According to PET-OMat-S (machine-learned potential), ordered Ta0.5Nb0.5WSe3S [Pm, no. 6] (remark: doubtful: it includes the strain energy of another functional's geometry) has an excess enthalpy over a mechanical mixture of Pmm2 TaNbW2Se8 and Pmm2 TaNbW2S8 of -2.137 meV atom⁻¹.
At the r²SCAN+rVV10 level, ordered Ta0.5Nb0.5WSe0.5S3.5 [Pm, no. 6] (remark: doubtful: it includes the strain energy of another functional's geometry) shows an excess enthalpy over a mechanical mixture of Pmm2 TaNbW2Se8 and Pmm2 TaNbW2S8 of -2.969 meV atom⁻¹.
According to PET-OMat-S (machine-learned potential), ordered Ta0.5Nb0.5WSe1.5S2.5 [Pm, no. 6] (remark: doubtful: it includes the strain energy of another functional's geometry) has an excess enthalpy over a mechanical mixture of Pmm2 TaNbW2Se8 and Pmm2 TaNbW2S8 of -4.745 meV atom⁻¹.